Simulation summary

Crystal & Symmetry & Case & Theory & Remark & Result & expt. \\
\hline
MgLa2SiO6 & I4/m & +2.4% biaxial strain in the (001) plane & HSE06 & - & computed min. direct gap 5.268 eV; E$_{strained}$ − E$_{unstrained}$ 12.76 meV per atom; average in-plane normal stress (+ tensile, − compressive) 7.624 GPa & - \\
CdTa$_{2}$C & P6$_{3}$/mmc & - & PET-MAD-S 1.6 (machine-learned potential) & - & min. optical phonon freq. at Γ (imag. as negative) 42.62 cm^-1 & - \\
Al$_{3}$Ga$_{2}$InAs$_{6}$ & P3m1 & - & r2SCAN & without LO-TO splitting & highest-frequency Γ mode without LO–TO splitting 381 cm^-1 & - \\
Nb$_{2}$PdS$_{4}$Se$_{2}$ & C2/m & - & r²SCAN+D3(BJ) & - & volume per atom 20.1 Å^3/atom & - \\
NiCo$_{2}$Si$_{3}$P$_{6}$ & C2 & -2.4% (010) biaxial strain & HSE06 & - & volume per atom 15.9 Å^3/atom & - \\
MgPo (magnesium polonide) & F$\bar{4}$3m & - & PBEsol+SOC & without LO-TO splitting & highest-frequency Γ mode without LO–TO splitting 214 cm^-1 & - \\
CsNO$_{2}$ (caesium nitrite) & Imm2 & - & HSE06 & - & formation enthalpy -0.90 eV per atom & CsNO2 (Pm-3m): formation enthalpy = -85 kcal/mol, or -0.921 eV/atom (298 K) \\
Ni4GaAs3 & P-6m2 & - & PET-OMat-S (machine-learned potential) & - & min. optical phonon freq. at Γ (imag. as negative) 81.16 cm^-1 & - \\
NaBaAgHfSe4 & I-4 & - & HSE06 & - & average electron effective mass 0.55 m0 & - \\
Ga$_{2}$Ir$_{2}$Gd & I4/mmm & +2% axial strain in the [001] direction & PBEsol & - & unit cell dimension a 4.165 Å; c lattice constant 10.17 Å; ρ 12.82 g/cm3; mean distance to the closest neighbouring atom 2.603 Å; shortest center-to-vertex distance in the Ir coordination polyhedron 2.455 Å; first-shell Ir bond distance (max.) 2.455 Å & - \\
Ni$_{5}$V & P4/mmm & - & r2SCAN & - & DOS near E$_{F}$ (about ±0.2 eV) 1.075 states/eV per atom; spin polarisation of the electronic states near the Fermi level -48.24 %; largest atomic spin magnetic moment 0.831 Bohr magnetons & - \\
TiAg5 & P4/mmm & on the lattice of HfAg5 & r2SCAN & - & mean distance to the closest neighbouring atom 2.922 Å; mean bond length between the Ti site and its 12 nearest neighbours 2.930 Å & - \\